Within mBJ, KAcSn2Se4 (I4/mmm) is found to have an average electron effective mass of 0.15 m0.

SrCaCl4 (Cmmm) was studied in LDA, where its average electron effective mass equals 0.52 m0.

Within r²SCAN, In3PAs2 (Imm2) is found to have an average electron effective mass of 0.03 m0.

Mg3Ga2O6 (R3m) was studied in LDA, where its average electron effective mass equals 0.27 m0.

Within LDA, BaSrCdB2O6 (Cm) is found to have an average electron effective mass of 0.46 m0.

Y4Se3SCl4 (Fmm2) was studied in r²SCAN (remark: doubtful), where its average electron effective mass equals 1.47 m0.

Li4Ba2Ca2Sb3As (Cm) was studied in r²SCAN (remark: doubtful), where its average electron effective mass equals 0.41 m0.

Within HSE06+D3(BJ), InAlTe3 (C2/m) is found to have an average electron effective mass of 0.33 m0.

Within r²SCAN, Hf3PtS7Te (R3m) is found to have an average electron effective mass of 0.50 m0.

Within r²SCAN, Ca2Ge2PAs3 (C2) (remark: doubtful) is found to have an average electron effective mass of 0.46 m0.

Within GGA-PBEsol, Li8Po3Te (Pm-3m) is found to have an average electron effective mass of 0.34 m0.

In3GaTeS3 (Pm) was studied in GGA-PBEsol, where its average electron effective mass equals 0.37 m0.